| formula | space group | case | functional | remark | result |
|---|---|---|---|---|---|
| AlCrSe3 | Pnma | at 600 K | DFT-r2SCAN | - | v_median of heat carriers along the axis of largest κ 1.9 km/s; median τ of heat-carrying phonons along the κ_max direction 14 ps |
| orthorhombic ZnGeN2 | Pna21 | holes | HSE06 + spin-orbit coupling | - | Seebeck coefficient α for a doping density of 1e+18/cm³ at 600 K 698 uV/K; Seebeck coefficient α for a doping density of 1e+19/cm³ at 600 K 500 uV/K; Seebeck coefficient α for a doping density of 1e+20/cm³ at 600 K 308 uV/K; Seebeck coefficient α for a doping density of 1e+21/cm³ at 600 K 143 uV/K |
| kesterite Ag2ZnSnTe4 | - | - | r2SCAN+rVV10 and r2SCAN | - | elastic constant C16 0.4 GPa |
| YRu2Si2 | I4/mmm | - | DFT-r2SCAN | - | SC transition temperature (mu star = 0.10) 0.00 K; SC transition temperature (mu star = 0.16) 0.00 K |
| ZnVO3 | Cmcm | - | r2SCAN+U | - | dν/dP of the highest-wavenumber mode 6.9 cm-1/GPa; mode Grüneisen parameter of the highest-frequency phonon 0.93; minimum Grüneisen coefficient of vibrational modes with wavenumbers of at least 50 cm-1 -8.8; incompressibility 133 GPa |
| wurtzite BeS | P63mc | - | DFT-HSE06 | - | electronic part of the relative permittivity (ε_el) 4.90; n 2.21; linear birefringence 0.024; sub-bandgap reflectance 0.143; α_e 3.90 Å³ per formula unit |
| SmCoC2 | Amm2 | - | DFT-r2SCAN | - | temperature coefficient of resistivity at room temperature 0.44 % per K; resistivity ρ at T = 77 K 5.5 micro-ohm cm; resistivity of a 8 nm nanowire along the most favorable of the three axes at room temperature 83 micro-ohm cm; current-weighted carrier mean free path ℓ (300 K) 5.6 nm; Drude lifetime τ_D at room temperature 19 fs; electronic thermal conductivity κ_e at room temperature estimated using the Wiedemann-Franz law 12 W m⁻¹ K⁻¹ |
| CaIrO3-type Al2O3 | Cmcm | - | DFT-r2SCAN | - | frequency of the strongest IR mode 518 cm⁻¹; integrated molar absorption coefficient of the strongest IR band 1334 km/mol; total IR intensity 4446 km/mol; highest infrared-active longitudinal optical mode frequency 918 cm⁻¹ |
| Lu2Ge2O7 | P41212 | - | DFT-r2SCAN | - | phonon frequency ω of the mode with the highest Raman intensity 846 cm⁻¹; percentage of the total Raman spectral area in the strongest line 29; Raman scattering efficiency of the most intense mode 100 ×10⁻⁹ per cm per sr; Raman scattering efficiency dS/dΩ summed over all modes 360 ×10⁻⁹ per cm per sr; average high-frequency dielectric constant ε_∞ 3.56 |
| MgIn2Te2Se2 | C2 | - | DFT-r2SCAN | signs depend on the cell's orientation | d16 coefficient for second-harmonic generation -56.6 pm/V; d23 coefficient for second-harmonic generation 39.2 pm/V; d14 coefficient for second-harmonic generation -5.19 pm/V; d22 coefficient for second-harmonic generation -1.45 pm/V |
| orthorhombic MgSnN2 | - | - | r2SCAN + spin-orbit coupling | - | intrinsic charge-carrier density (n_i, 900 K) 3e+15 per cm³ |
| Na2SrP4O12 | P4/nbm | - | DFT-r2SCAN | - | average second-order on-site IFC of Na atoms 52 N/m; average second-order on-site IFC of Sr atoms 126 N/m; average second-order on-site IFC of P atoms 1028 N/m; average second-order on-site IFC of O atoms 382 N/m |
| Na2Cu2ZrS4 | C2/m | - | DFT-r2SCAN | - | nearest-neighbour Cu–S distance 2.27 angstrom; nearest-neighbour Zr–S distance 2.60 angstrom; nearest-neighbour Na–S distance 2.86 angstrom |
| BaCuV2O7 | Pnma | at 300 K | DFT-r2SCAN | - | phonon thermal conductivity (κ_ph) 2.7 W m⁻¹ K⁻¹; lattice thermal conductivity without isotope scattering 2.7 W m⁻¹ K⁻¹; κ_L at 100 nm grain size 2.2 W m⁻¹ K⁻¹; lattice thermal diffusivity (D_lat) 1.2 mm²/s; C_V per unit volume 2.22 MJ/(m³ K); mode-heat-capacity-weighted average anharmonic linewidth as a percentage of frequency 2.6 |
| Li3As | P63/mmc | - | DFT-r2SCAN | - | Li phonon band center 316 cm⁻¹; As phonon band center 134 cm⁻¹ |
| ZrCuSn2 | P4/nmm | - | PBEsol + spin-orbit coupling | - | a-axis resistivity at room temperature 26 micro-ohm cm; resistivity parallel to c at room temperature 46 micro-ohm cm |
| ScRh3C | Pm-3m | - | DFT-r2SCAN | - | dν/dP of the highest-wavenumber mode 6.8 cm-1/GPa; mode Grüneisen parameter of the highest-frequency phonon 4.01; minimum Grüneisen coefficient of vibrational modes with wavenumbers of at least 50 cm-1 1.2; incompressibility 231 GPa |
| YCoC | P42/mmc | temperature: 600 K | DFT-r2SCAN | - | v_median of heat carriers along the axis of largest κ 2.6 km/s; median τ of heat-carrying phonons along the κ_max direction 8.5 ps |
| BiAlO4 | Cmmm | - | DFT-r2SCAN | - | highest infrared-active longitudinal optical mode frequency 754 cm⁻¹ |
| hexagonal elpasolite Cs2NaGaF6 | - | - | DFT-r2SCAN | without LO-TO splitting | highest optical phonon frequency at Γ 521 cm⁻¹ |
| BaIn2Te4 | P4/nbm | temperature: 300 K | r2SCAN+rVV10 | - | 50% thermal conductivity accumulation frequency 26 cm⁻¹; 90% thermal conductivity accumulation frequency 80 cm⁻¹ |
| Cs2Pb(NO3)2Cl2 | I41/amd | - | DFT-r2SCAN | - | rms thermal displacement of Cs atoms parallel to c at 298 K 0.218 angstrom; square root of the mean-square displacement (MSD) of Cs along an axis normal to c at 298 K 0.179 angstrom; rms thermal displacement of Pb atoms parallel to c at 298 K 0.150 angstrom; square root of the mean-square displacement (MSD) of Pb along an axis normal to c at 298 K 0.116 angstrom; rms thermal displacement of N atoms parallel to c at 298 K 0.154 angstrom; square root of the mean-square displacement (MSD) of N along an axis normal to c at 298 K 0.145 angstrom |
| SrAlGeF | P4/nmm | at 600 K | DFT-r2SCAN | - | heat-carrier mean free path (median) 6.9 nm; median heat-carrier speed 2.3 km/s; median relaxation time τ of the heat carriers 3.3 ps |
| Sr2TbCu2GaO7 | Ima2 | temperature: 600 K | DFT-r2SCAN | - | phononic part of the thermal conductivity for heat flow along the crystallographic a axis 1.4 W m⁻¹ K⁻¹; lattice thermal conductivity along the b axis 2.0 W m⁻¹ K⁻¹; lattice thermal conductivity along the c axis 2.3 W m⁻¹ K⁻¹ |